Calculated properties

DFT (r2SCAN) run on Pt2CdZnMg2O8 [Imm2], +0.5% strain applied along the [010] axis finished: calculated band gap = 1.40 eV
PBEsol+SOC run on GaRe3 [Fm-3m], constrained to the Mn3Ga lattice finished: calculated band gap = 0.00 eV
hybrid DFT (HSE06) run on MgBaS2O8 [R-3], +2.4% biaxial (10-10) strain at constant perpendicular cell length finished: calculated band gap = 7.84 eV
hybrid DFT (HSE06) run on RbAsCl3F [P1] finished: calculated band gap = 4.68 eV
DD-RSH-CAM run on wurtzite BeS [P63mc], +1% (0001) biaxial strain finished: calculated band gap = 5.34 eV [expt.: unstrained BeS (F-43m): band gap = 5.5 eV]
B3PW91 run on Ge5Si [I-4m2], +1.6% (001) biaxial strain (remark: doubtful: the k-mesh, or the interpolation on it, may be too coarse) finished: calculated band gap = 1.07 eV
hybrid DFT (HSE06) run on Na2LiInBr2Cl4 [P1], +0.8% uniaxial strain along [100] finished: calculated band gap = 4.63 eV
revTPSS run on Ge3Sn [R3m] finished: calculated band gap = 0.00 eV
RS-DDH run on Y2H2SOSe2 [Pm] finished: calculated band gap = 2.88 eV
DD-r2SCANH run on GaAl2InO6 [Cm] finished: calculated band gap = 6.08 eV
SCAN0 run on ZrKCsF6 [P312] finished: calculated band gap = 10.08 eV
DFT (r2SCAN) run on Al4CdCa [F-43m] finished: calculated band gap = 0.00 eV